According to r2SCAN+rVV10, H-terminated Si(110) (one H per top Si atom) with 7.2 H per nm² replaced by Br (surface unit cell of 1.25 nm²) (remark: a rebuilt layer, which a real surface needn't reach) has a number of back bonds broken in the simulation cell of 3.
According to r2SCAN+rVV10, initially bare α-quartz SiO2(0001), closed by siloxane bridges, after adsorbing 1.4 HBr per nm² (1.44 nm² cell) (remark: a rebuilt layer, which a real surface needn't reach) has a number of back bonds broken in the simulation cell of 2.